crystal; case; functional; remark; O K-edge absorption cross section at the 1st of 3 peaks [Mb]; peak absorption cross section at the oxygen K edge (2nd peak out of 3) [Mb]; oxygen K-edge X-ray absorption cross section at peak 3 of 3 [Mb]
amorphous InGaZnO₄; "O atom (neighbours Ga at 1.96 Å (which has 4 O), Ga at 2.00 Å (4 O), Ga at 2.02 Å (5 O), In at 2.17 Å (5 O); 2.41 Å from the defect) at an O vacancy (charge +2; the missing O was bonded to 1 In, 2 Ga and 1 Zn; nearest metals In at 2.3 Å, Zn at 2.3 Å, Ga at 2.4 Å, Ga at 2.7 Å and Ga at 2.9 Å), 1 eV broadening, energy scale calibrated to ZnO's measured peak"; r2SCAN with a full core hole; "not checked against measurements; a learned potential made the glass; includes a lasting rearrangement of the glass"; 1.41; 0.89; 0.40